diamond cubic elemental silicon, interstitial Cr atom complexed with substitutional Ga, charge 0, spin 5/2, about C3v symmetry, nucleus: Si with 4 Si at 2.32 to 2.35 Å, 4.82 Å from the atom with the most spin, mean of 3 alike by DFT-HSE06 (remark: the isotropic part lacks core polarization) -> ²⁹Si Fermi contact term -5.32 MHz, b(²⁹Si) (A∥ = a + 2b) -0.32 MHz
4H-carborundum, Os atom occupying a Si lattice site, 4H polytype, charge +2, spin 1, on the quasi-cubic site of Si, about C3v symmetry, nucleus: Si with 4 C at 1.87 to 1.94 Å, 3.16 Å from the atom with the most spin, mean of 9 alike by DFT-HSE06 (remark: the isotropic part lacks core polarization) -> ²⁹Si Fermi contact term -16.7 MHz, b(²⁹Si) (A∥ = a + 2b) -2.77 MHz